Simulation summary

VSi2 (P6_222, #180), freestanding 0.35 nm (10-10) film, 5 atomic planes, both surfaces truncated at the Si plane 0.64 Å above the next Si plane by RPBE on rescaled r2SCAN geometries (remark: not checked against measurements) → excess energy over the bulk crystal (0 K, surplus atoms referred to diamond Si) 0.678 eV/atom, excess energy per nominal surface area (0 K, surplus atoms referred to diamond Si) 1.48 J/m²
CoSi (P2_13, #198), freestanding [110]-oriented nanowire, 0.55 nm in diameter,, 14-atom Co7Si7 repeat unit by r2SCAN (remark: not checked against measurements; partly reconstructed from the ideal cut; magnetic here, unlike the bulk, perhaps spuriously) → excess energy over the bulk crystal (0 K) 1.202 eV/atom, excess energy per nominal surface area (0 K) 2.52 J/m²
Ir (Fm-3m), free-standing 1.35 nm thick (100) film, 7 atomic layers by RPBE on rescaled r2SCAN geometries (remark: not checked against measurements) → excess energy over the bulk crystal (0 K) 0.355 eV/atom, excess energy per nominal surface area (0 K) 2.63 J/m²
MoP (P-6m2), free-standing 0.83 nm diameter [2-1-10] nanowire, 12 atoms per repeat, as Mo6P6 by PBEsol on rescaled r2SCAN geometries (remark: not checked against measurements) → excess energy over the bulk crystal (0 K) 1.126 eV/atom, excess energy per nominal surface area (0 K) 2.62 J/m²